Formula  Space group  System  Theory  Remark  Smallest-magnitude principal value of the ³¹P hyperfine tensor [MHz]  ³¹P principal hyperfine coupling constant (intermediate in magnitude) [MHz]  Largest-magnitude principal value of the ³¹P hyperfine tensor [MHz]
zincblende GaP  F4̄3m  complex of an O substitutional on P and a Si substitutional on Ga, charge +1, spin 1/2, about Cs symmetry, nucleus: P with 4 Ga at 2.33 to 2.38 Å, 2.33 Å from the atom with the most spin, mean of 2 alike  HSE06  this charge is never the stable one; the isotropic part lacks core polarization  22.1  24.4  51.2